First-principles data

compound; space group; case; method; remark; result
Lu2MoO6; I-42m; (101)-oriented surface, slab thickness = 3.9 Å; DFT-HSE06; -; electron affinity 2.60 eV
wurtzite LiBr; P63mc; (10-10) surface, 14.3 Å film; DFT-PBEsol; -; surface energy 0.19 J/m2
PtSi2Ti2; P4/mbm; (100)-oriented surface, slab thickness = 12.4 Å; DFT-r2SCAN; -; density of states within about 0.2 eV of the Fermi level 0.671 states/eV per atom
Mg4NiRh; I422; -; AM05; -; density of states within about 0.4 eV of the Fermi level 0.466 states/eV per atom
C3Cr2La2; C2/m; neutral nitrogen interstitial defect (N_i), 28-atom supercell, referenced to the pure elements; OFR2; doubtful: it includes the strain energy of another functional's geometry; formation energy -1.33 eV
AgHfZn; I4mm; -; DFT-HSE06; -; calculated band gap 0.00 eV
Ba2CuO3; Immm; molybdenum-for-copper substitution (Mo_Cu), 1 out of 5; PET-OMAD-S (machine-learned potential); -; substitution energy -1.67 eV
Rh2Pt; I4/mmm; (101) surface, 10.5 Å film; LDA (VWN); -; calculated band gap 0.00 eV
VWSi4; P4/mmm; Ga substituting for Si (next to 5 Si, 1 V and 4 W), 1 in 16; DFT-PBEsol; -; substitution energy 0.97 eV
HfSSe; C2/c; freestanding sheet, 1-layer; HSE06+D3; -; calculated band gap 1.63 eV
Ba2In2O5; C2/m; Pb substituting for In, 1 in 8; DFT-PBEsol; -; substitution energy 1.86 eV
CsKLiSb; P2_1/m; -; DFT-HSE06; -; energy of mixing from K2LiSb and Cs2LiSb in the Cmcm structure -0.083 meV/atom
As4GaIn5N2; Cm; -; vdW-DF; doubtful: it includes the strain energy of another functional's geometry; formation energy 0.05 eV/atom
GeNiZr half-Heusler; -; (110)-oriented surface, slab thickness = 4.1 Å; r2SCAN+rVV10; -; electron affinity 3.68 eV
Al2C3Hf8N3; P-3m1; neutral nitrogen on the carbon site (N_C) (site 1 of 2), 48-atom supercell, referenced to the pure elements; DFT-PBEsol; -; formation energy -2.09 eV
Sc10Ge3Te3; P-62m; Bi substituting for Sc (next to 3 Ge, 10 Sc and 2 Te), 1 in 20; BLYP; -; density of states within about 0.4 eV of the Fermi level 0.841 states/eV per atom